First-principles data

* amorphous indium gallium oxide with an atomic In:Ga ratio of 2:1, In atom (bonded to 6 O; 3.17 Å from the defect) at interstitial H (charge -1; as H on metal; nearest metals In at 1.8 Å, Ga at 2.5 Å, Ga at 2.8 Å, Ga at 2.9 Å and Ga at 3.0 Å): LAK on r2SCAN geometries (remark: such values missed their lab check, which had only other elements; a learned potential made the glass; usually not the lowest form at this charge; includes a lasting rearrangement of the glass) ¹¹⁵In nuclear quadrupole coupling constant (C_Q) 155 MHz
* hydroxylated α-Al₂O₃(0001) surface with 15.3 bridging OH groups per nm², band of the bend of OH bonded to two Al (the 5th highest in wavenumber of 7 such; 2 modes per cell) at the reacting site before the step O-H* + (O)2MoF4* → (O)3MoF3* + HF (earlier: MoF6 binds at O-H and loses F as HF, then the grafted group loses F as HF to another O-H), simulation cell of 1.4 nm²: rev-vdW-DF2 (remark: not checked against measurements; less sure, as it couples to atoms that were held) infrared band strength per cell for out-of-plane polarisation 27 km/mol
* bare Rh(111) surface, ordered monolayer of C6H6O (R-OH → RO* + ½ H2, R = phenyl): optB88-vdW on rev-vdW-DF2 geometries (remark: this kind of calculation missed its lab check; at one density or more, a ring has leant over, and binds through its carbons) energetically most favorable coverage on a per-molecule basis (out of 3.22, 4.02 and 4.6) 4.02 molecules/nm²
* amorphous Ga-Zn oxide (Ga:Zn = 5:1), O atom (bonded to 3 Ga; 3.03 Å from the defect) at an O vacancy (charge 0; the missing O was bonded to 3 Ga; nearest metals Ga at 1.5 Å, Ga at 1.6 Å, Ga at 2.2 Å, Ga at 3.1 Å and Zn at 3.5 Å): LAK on r2SCAN geometries (remark: such values missed their lab check; a learned potential made the glass) NQCC C_Q for ¹⁷O 4.60 MHz
* (101̄0) surface of AlN with one OH group bonded to each outermost aluminum and one hydrogen atom to each outermost nitrogen, band of the bend of OH bonded to Al (mixed with the Al-O stretch of OH bonded to Al; one mode per cell) at the reacting site after the step O-H* + SiMe3(NMe2) → O-SiMe3* + HNMe2, simulation cell of 0.9 nm²: r2SCAN+rVV10 (remark: the product may have lower forms) portion of the band attributable to the stated motion 65 %
* (101)-oriented α-cristobalite SiO₂ with a single-silanol surface concentration of 4.9 × 10¹⁴ cm⁻², N atom (in C2H6GaN; bonded to 2 C and Ga; accepting an H bond from O) of the adsorbed product of the step O-Ga(NMe2)2* + H → O-Ga(NMe2)* + HNMe2 (earlier: Ga(NMe2)3 monomer binds at O-H and loses NMe2 as HNMe2), surface coverage 0.61 nm⁻²: r2SCAN ΔSCF on r2SCAN+rVV10 geometries (remark: its lab check passed, but had no case like this; the product may have lower forms) N 1s binding energy (referenced to the vacuum level of the adsorbate-free surface, calibrated to one measured line) 404.01 eV
* HfSiO₄ in non-crystalline form, reaction Hf-O + HBr → Hf-Br + H-O of one molecule with one Hf-O bond, at one 1.99 Å bond picked for a low transition state, with the attacked Hf bonded to 5 O, and the leaving O to 1 Si and 1 Hf at an angle of 109° to the bond, at the transition state: r2SCAN+rVV10 (remark: a learned potential made the glass; the attacked bond doesn't fully break) partial charge of the attacked hafnium from Bader analysis 2.59 e, Bader charge on the leaving O atom -1.45 e, net Bader charge on the reacting molecule's Br -0.41 e, Bader charge on the transferred H atom 0.39 e
* TiN(001)/m-HfO₂(010)/TiN(001) stack with 3.7 excess O nm⁻² and an interstitial C, in the outermost electrode plane at interface 1, 9.4×10¹³ cm⁻²: HSE06 hybrid DFT (remark: one site in one model) qB(C), the net Bader charge -0.71 e
* beta-Ga2O3 (space group C2/m), S on O's site, charge +4, on the O site with 3 Ga at 1.84 to 1.94 Å, atom: S with 2 O at 1.58 to 1.59 Å and 2 Ga at 2.39 to 2.40 Å, part of the defect: PBEsol ΔSCF on r2SCAN geometries (remark: such values missed their lab check, which had only other elements; metastable, as the same atoms form a lower defect) ΔEB(S 2p) relative to S_O (q = 0) 5.77 eV
* cubic lanthanum(III) oxide (space group Ia3̄, #206), B dopant on an O site: HSE06 hybrid DFT (remark: a charge may not be stable; a further charge may be stable) minimum stable charge state -3 e
* amorphous indium gallium oxide with an atomic In:Ga ratio of 1:5, O atom (of those within 4 Å) whose 1s level changes most at an O vacancy (charge +2): HSE06 ΔSCF on r2SCAN geometries (remark: not checked against measurements; a learned potential made the glass; without the cell's charged background, about 0.2 eV higher per unit of positive charge; some sites aren't minima in HSE06; most sites include a lasting rearrangement of the glass) O 1s core-level binding energy shift relative to the O average in the defect-free film, averaged over the 6 sites bonded to 1 In and 2 Ga 0.26 eV
* bare Ge(100) slab with p(2×2) dimer buckling, O atom (bonded to 2 O) of intact adsorbed O3, surface coverage 0.78 nm⁻²: r2SCAN+rVV10 (remark: at best metastable, as a reacted form is lower) d(O–O) 1.45 Å, height along the surface normal, measured from the adsorbate-free slab's topmost heavy atom 1.6 Å
* clean W(110) surface, one impact of a neutral 25 eV H atom, normal incidence, impact parameter 0.87 Å to a topmost W and 0.84 Å to a second W 2.1 Å below the top, T = 0 K: r2SCAN molecular dynamics (remark: one trajectory, not a mean; leaves out the loss to the electrons, which may be larger) maximum depth d_max of H below the topmost host atom (negative above it) 6.05 Å, distance of closest approach between the projectile and any W atom 0.86 Å, maximum W recoil energy in the slab 0.45 eV
* indium(III) phosphide (space group F4̄3m, #216), ordered substitutional alloy with Si occupying 1/8 of the P sites, neutral In₈P₇Si supercell, space group F4̄3m, (111)[112̄] shear, all other stress components relaxed: r2SCAN meta-GGA relative volume change at 42% shear strain -6.2 %
* β-Si₃N₄(0001) functionalized with NH₂ at 6.0/nm² and NH at 6.0/nm², band of the N-H stretch of hydrogen-bonded NH2 bonded to Si (the lower in wavenumber of 2 such; one mode per cell) at the reacting site before the step N-Hf(NH2)(NMe2)2* + NH3 → N-Hf(NH2)2(NMe2)* + HNMe2 (earlier: Hf(NMe2)4 binds at N-H and loses NMe2 as HNMe2, then NH3 replaces the grafted group's NMe2 with NH2, releasing HNMe2), simulation cell of 1.5 nm²: DFT (PBEsol) (remark: such values missed their lab check in r2SCAN+rVV10) harmonic frequency ω 3103 1/cm
* Zr–O bond cleavage in Zr(OH)F₂-OZr(OH)₃ (a cluster model of ZrO₂) by F⁻ in aqueous solution, 3 additional explicit waters, etchant concentration 1 mol L⁻¹, via initial coordination of the entering ligand to the metal, not the lowest route located: ωB97M-V/C-PCM//B3LYP-D4 (remark: this method missed its lab check; the metal has fewer neighbors than in many solids, so may react far more easily than its film; the metal may hold too few waters; ωB97M-V's barriers on metals are below measured ones; forms with a further bridge, which can be much lower, were left out) activation free energy at 25 °C (largest rise from the reactants or any earlier minimum) 79.7 kJ mol⁻¹
* Ca adatom on porous free-standing graphene lacking one six-atom ring, the 6 dangling-bond edge atoms each capped by one F, adsorption geometry, 72-atom sheet under periodic boundary conditions: r2SCAN+rVV10 WF, atom side 2.84 eV
* ruthenium monosilicide (space group Pm3̄m, #221), Al impurity, chemical-potential range limited by precipitation of the pure elements or by vacancies forming spontaneously, without other compounds as competing phases: PBEsol on r2SCAN geometries (remark: the same calculation in r2SCAN missed its lab check) equilibrium activation energy Q for diffusion via Si vacancies in the Ru-rich limit, measured from its lowest-energy site 2.64 eV, Q (V_Si mechanism, equilibrium, Si-rich, from the most stable site) 3.56 eV
* Si(100)-(2×1), with one Cl on each dimer atom, C atom (bonded to H, C and N; one of 2 alike) of intact adsorbed imidazole, coverage 0.85 per nm²: r2SCAN ΔSCF on r2SCAN+rVV10 geometries (remark: not checked against measurements; a bond of the surface opens) initial-state part of the C 1s shift (relative to C bonded to H, C and N in gaseous imidazole, a mean over 2 such atoms) 2.60 eV
* oxygen interstitial (O_i) in the vicinity of the bixbyite In₂O₃(001)–amorphous Al₂O₃ interface, 0.0 Å into the amorphous Al2O3 from interface 2, bonded to 1 Al + 1 In + 1 O at charge +2, bonded to 4 In at charge -2: r2SCAN meta-GGA (remark: one site in one model; a metastable level in HSE06; the glass itself may hold the carrier; the defect moves or rebonds away from this site; its depth differs with its charge; the same calculation in HSE06 missed its lab check) E(-1/-2) − EV in bixbyite In₂O₃ 1.58 eV
* the gas-phase dissociative ionization e⁻ + Pt(C2H4)(CO)2 → Pt(C2H4)(CO)⁺ + CO + 2 e⁻: CCSD(T)//ωB97X-D3(BJ) (remark: not checked against measurements) thermochemical reaction threshold ΔE(0 K) 9.64 eV
* rhombohedral LaAlO3 (space group R-3c), Ca on La's site, net spin 1 μB at charge 0 and 0 μB at charge -1: HISS (remark: from an extrapolated curve; such values missed their lab check) relaxation energy in charge state 0, from the equilibrium geometry of charge state -1 1.01 eV, S (q = 0, from the q = -1 geometry) 27
* reactant-side complex (gas-phase protolysis, Ta(NH₂)₂Cl₃ + NH₃ → Ta(NH₂)₃Cl₂ + HCl), in the singlet electronic state: ωB97M-V//ωB97X-D3(BJ) (remark: not checked against measurements) ΔH_298 with respect to the isolated reactants -98.7 kJ mol⁻¹
* reaction Ni(CH2CHCH2)(Cp)* → Ni(CH2CHCH)(Cp)* + H* on Ni/Si-terminated NiSi(111) precovered with 4.3 I per nm², A = 1.16 nm²: optB88-vdW//rev-vdW-DF2 (remark: the same calculation in rev-vdW-DF2 missed its lab check on clean surfaces' barriers; the layer rearranges into a higher form than its reference, and a lower one may exist; the clean surface was searched harder than the layer; it binds differently on the clean surface) change in apparent activation energy relative to the clean surface, both measured from the gas phase 0.68 eV